transition-state theory on r2SCAN+rVV10 with PBEsol's prefactor gives a vanadium adatom on molybdenum (100) (remark: this method missed its lab check on barriers; the slab's magnetism may be an artefact) a rate per path of hopping in the easiest direction (25 °C) of 0.014 s⁻¹, a rate per path of hopping in the easiest direction (100 °C) of 12 s⁻¹, a rate per path of hopping in the easiest direction (250 °C) of 25000 s⁻¹ and a rate per path of hopping in the easiest direction (400 °C) of 1.8e+06 s⁻¹.